Computed values

r²SCAN run on thorium nitride iodide (ThNI), I-site Br (Br_I) in a sheet, with 25% bromine finished: conduction band minimum below the vacuum level = 3.04 eV
HSEsol run on orthorhombic PbCd3Se2Te2(010) slab (#38), slab thickness = 10.1 Å finished: conduction band minimum below the vacuum level = 3.49 eV
r²SCAN run on KNaZnSe2, slab cut parallel to the (001) plane, thickness t ≈ 8 Å (ordered-cell indices), Te substitution at the outermost Se sites finished: conduction band minimum below the vacuum level = 2.50 eV
r²SCAN run on trigonal CsGeBiBr6(11-20) slab (#149), slab thickness = 7.3 Å finished: conduction band minimum below the vacuum level = 3.70 eV
MS2 run on rhombohedral ScInSe2(11-20) slab (#166), slab thickness = 9.6 Å finished: conduction band minimum below the vacuum level = 3.50 eV
r2SCAN+D4 run on rhombohedral Ca2SCl2 (#166), two-dimensional structure, 2L finished: conduction band minimum below the vacuum level = 3.17 eV
LDA run on Ca3VN3 (Cmcm), (001) surface, 5.0 Å film finished: conduction band minimum below the vacuum level = 1.68 eV
r2SCAN+D3(BJ) run on monoclinic MgSn4ZnO6 (#8), two-dimensional structure, 2L (remark: doubtful) finished: conduction band minimum below the vacuum level = 3.39 eV
r²SCAN run on P2S3 (Pmn21), sheet, 1 layer finished: conduction band minimum below the vacuum level = 3.49 eV
PBEsol run on orthorhombic silver selenide (Ag2Se) (#62), (010) surface plane, slab thickness = 9.6 Å finished: conduction band minimum below the vacuum level = 4.62 eV
SG4 run on monoclinic SrLaCuSe3(010) slab (#11), slab thickness = 10.3 Å finished: conduction band minimum below the vacuum level = 3.59 eV
r2SCAN+D3(BJ)-ATM run on BeCdSe2 (Pmc21), (110) surface, 13.5 Å film finished: conduction band minimum below the vacuum level = 3.61 eV
WC run on orthorhombic Cd2ZnSeTe2(010) slab (#36), slab thickness = 3.8 Å finished: conduction band minimum below the vacuum level = 3.48 eV
BEEF-vdW run on hexagonal RbLuO2(11-20) slab (#194), slab thickness = 8.5 Å finished: conduction band minimum below the vacuum level = 1.78 eV
HSE06 run on GdCuO2, slab cut parallel to the (11-20) plane, thickness t ≈ 7 Å (ordered-cell indices), La substitution at the outermost Gd sites finished: conduction band minimum below the vacuum level = 0.97 eV
PBEsol run on orthorhombic silver indium sulfide (AgInS2) (#31), (100) surface plane, slab thickness = 8.2 Å finished: conduction band minimum below the vacuum level = 4.64 eV
optB88-vdW run on tetragonal Mg4VO5(001) slab (#87), slab thickness = 8.5 Å (remark: not the ground state) finished: conduction band minimum below the vacuum level = 1.55 eV
TPSS run on WTe2, Se substituting for Te in a sheet, 7.14% Se (remark: doubtful) finished: conduction band minimum below the vacuum level = 3.67 eV
r2SCAN+D3(BJ) run on CaBiBS4 (C2/m), sheet, 1 layer finished: conduction band minimum below the vacuum level = 3.73 eV
r²SCAN run on monoclinic La3NPBi(110) slab (#11), slab thickness = 7.7 Å finished: conduction band minimum below the vacuum level = 2.85 eV
HISS run on cubic CaZrF6 (Fm-3m), (001) surface, 12.8 Å film finished: conduction band minimum below the vacuum level = 1.91 eV
SG4 run on orthorhombic ScTaCo2Bi2(010) slab (#31), slab thickness = 8.6 Å finished: conduction band minimum below the vacuum level = 4.01 eV
HISS run on rhombohedral chromium disulfide (CrS2) (#160), two-dimensional structure, 1 layer thick finished: conduction band minimum below the vacuum level = 5.33 eV
HSE06+D3(BJ) run on rhombohedral VSe2H (#160), two-dimensional structure, 1 layer thick finished: conduction band minimum below the vacuum level = 4.02 eV